First-principles data

gaseous C2F5Cl, name: chloropentafluoroethane by binary-encounter-Bethe (BEB) theory on G0W0 levels//ωB97X-D3(BJ) (remark: not checked against measurements) → total electron-impact ionization cross section at 15 eV 0.291 Å², total electron-impact ionization cross section at 20 eV 1.70 Å², total electron-impact ionization cross section at 30 eV 5.16 Å², total electron-impact ionization cross section at 50 eV 9.12 Å², total electron-impact ionization cross section at 70 eV 10.7 Å², total electron-impact ionization cross section at 100 eV 11.4 Å²
gaseous Ge(OH)4, name: tetrahydroxygermane by binary-encounter-Bethe (BEB) theory on G0W0 levels//ωB97X-D3(BJ) (remark: not checked against measurements) → total electron-impact ionization cross section at 15 eV 0.717 Å², total electron-impact ionization cross section at 20 eV 2.71 Å², total electron-impact ionization cross section at 30 eV 6.04 Å², total electron-impact ionization cross section at 50 eV 9.31 Å², total electron-impact ionization cross section at 70 eV 10.4 Å², total electron-impact ionization cross section at 100 eV 10.6 Å²